Compound & Symmetry & Method & Remark & Result \\
\hline
tetragonal Ba3 Ir1 O6 & P4/mnc, tetragonal & DFT-r2SCAN & - & mean Bader charge (Ba) 1.58 e; mean Bader charge (Ir) 2.30 e; mean Bader charge (O) -1.17 e \\
monoclinic Cu2 La3 Sn4 & C2/m, monoclinic & DFT-r2SCAN & - & reflectance (450 nm) 50 %; reflectance (550 nm) 49 %; reflectance (633 nm) 53 %; reflectance (650 nm) 53 % \\
C16H12Mn3N2O16 & P-1 & r2SCAN+rVV10 & - & net moment 0.00 μB/atom \\
tetragonal H7 Mg2 Na3 & I4/mmm, tetragonal & DFT-r2SCAN & - & electron density of states mass 1.3 m_e; effective density of conduction states at 300 K 3.7e+19 per cm³; distance to the next conduction band 0.45 eV; hole mass 1.1 m_e; hole density of states mass 4.0 m_e; effective density of valence states at 300 K 2e+20 per cm³ \\
rhombohedral Np3 S8 Tl3 Zr1 & R-3m, rhombohedral & r2SCAN+rVV10 & - & nearest neighbours (Zr–S) 2.60 Å; nearest neighbours (Np–S) 2.77 Å; nearest neighbours (Tl–S) 3.19 Å \\
spinel ZnIn$_2$O$_4$ & Fd-3m, cubic & DFT-r2SCAN & - & mean Bader charge (Zn) 1.34 e; mean Bader charge (In) 1.92 e; mean Bader charge (O) -1.30 e \\
cubic Au1 Zn1 & P2$_1$3, cubic & DFT-r2SCAN & - & interband ε2 (0.5 eV) 53; interband ε2 (0.75 eV) 91; interband ε2 (1 eV) 54; interband ε2 (1.25 eV) 36; interband ε2 (1.5 eV) 27; interband ε2 (2 eV) 22 \\
orthorhombic Cs1 Dy1 Mg1 Te3 & Cmcm, orthorhombic & r2SCAN+rVV10 shifted to the HSE06 gap & 4f levels left out & calculated onset above band gap 0.13 eV; onset of direct absorption at 10 per μm 3.04 eV; direct absorption at 589 nm 0.00 per μm; efficiency of an ideal solar cell 0.5 μm thick by direct absorption 11.9 % \\